Simulation summary

[r2SCAN-D4/SMD//B3LYP-D4 with 12 explicit outer waters] aqueous acid–base equilibrium [SnCl2(H2O)2] ⇌ [SnCl2(OH)]⁻ + H⁺ + H2O (remark: the same calculation in ωB97M-V/SMD missed its lab check; the method's mean absolute error on like measurements is 2.6 log units): pKa at 25 °C = -1.3
[scalar-relativistic ωB97M-V] neutral Cd atom interacting with a neutral Cs atom in vacuum, lowest-energy state found, zero impact parameter, as a function of c.m. collision energy (remark: not checked against measurements): distance of closest approach (at 1 eV) = 2.827 Å, distance of closest approach (at 3 eV) = 2.379 Å, distance of closest approach (at 10 eV) = 1.940 Å, distance of closest approach (at 30 eV) = 1.593 Å, distance of closest approach (at 100 eV) = 1.261 Å, distance of closest approach (at 300 eV) = 1.001 Å
[PBEsol] rutile phase of TiO2, (110) film strained 25% of the way to the lattice of RuO2, space group Cmm2, the ideal rutile cell's axes a ≤ b (remark: not checked against measurements; functionals disagree on whether it's polar; the cell is polar, so this may be a frozen ferroelectric's response; its symmetry isn't settled; undoped rutile TiO2 comes out much too soft): ionic polarization from formal charges = 12.6 μC/cm²
[r2SCAN] amorphous InGaZnO4, O atom (neighbours Ga at 1.82 Å (which has 4 O), Ga at 1.84 Å (4 O), Zn at 2.05 Å (6 O); 2.88 Å from the defect) at an O vacancy (charge 0; the missing O was bonded to 2 Ga and 1 Zn; nearest metals Ga at 1.1 Å, Zn at 2.1 Å, Ga at 2.8 Å, Ga at 3.0 Å and Ga at 3.2 Å) (remark: such values missed their lab check; a learned potential made the glass; the sign means little, as η is near 1): quadrupole coupling C_Q of ¹⁷O = 5.56 MHz, field-gradient asymmetry η = 0.91
[rev-vdW-DF2//r2SCAN+rVV10] amorphous SiO2 surface bearing 4.1 OH groups per nm², reaction O-H* + HfCl4 → O-HfCl3* + HCl at a full inhibitor layer of butylphosphonic acid (bound by BuPO3H2 + OH* → PC4H10O3* + H2O; 3.4 per nm²), 1.45 nm² supercell (remark: not checked against measurements; an unconfirmed saddle; one patch of a glass that a learned potential made; the slab has a lower form): transition-state energy (relative to the separated reactants) = 0.79 eV, activation barrier (from the adsorbed state) = 2.41 eV, shift of the transition-state energy by the inhibitor (inhibited less uninhibited surface, each at its best site) = 1.25 eV
[rev-vdW-DF2] AlH(CH3) adsorbate on the NiAl(110) slab with mixed Al–Ni termination and a pre-existing Cl adlayer of 7.5 atoms/nm², surface cell area 0.94 nm²: shortest bond from adsorbate Al to surface Ni = 2.45 Å, shortest bond from adsorbate Al to surface Al = 2.80 Å, shortest bond from adsorbate H to surface Ni = 1.56 Å, Al-C bond length within the adsorbate = 1.95 Å, C-H bond length within the adsorbate = 1.10 Å, Al-H bond length within the adsorbate = 1.93 Å
[transition-state theory on optB88-vdW//r2SCAN+rVV10] bare TiN(100), RuO4 adsorbed on a full inhibitor layer of pivalic acid (bound by tBuCOOH → C5H9O2* + ½ H2; 3.9 per nm²), 1.78 nm² cell (remark: not checked against measurements; each molecule is taken to wait as the bound ion; its electronic state is in doubt; the adsorbed precursor is ionized, so this holds only at about one per cell; the reference layer relaxed to a lower form; with estimated vibrations): Arrhenius activation energy of molecular desorption (250 °C) = 0.94 eV, log10 of the rate constant of molecular desorption in s⁻¹ (150 °C) = 4.2, log10 of the rate constant of molecular desorption in s⁻¹ (250 °C) = 6.3, log10 of the rate constant of molecular desorption in s⁻¹ (350 °C) = 7.8
[RPBE] lone molybdenum adatom on Mo(110), without surface reaction (remark: the same calculation in r2SCAN+rVV10 missed its lab check): binding energy against the free atom (positive if bound) = 4.71 eV